r2SCAN+rVV10 predicts that a free-standing (001) film of 6 cation layers cut from monoclinic (P21/c) Hf0.5Zr0.5O2 (Hf and Zr in alternate planes, with 2 × (O added as a peroxide) on each face per 27 Å² cell) (remark: not checked against measurements) has a mean bond length of peroxide O bound to 2 cations (at the face with the lower vacuum level) of 2.14 Å and a mean Bader charge of peroxide O bound to 2 cations (at the face with the lower vacuum level) of -0.69 e.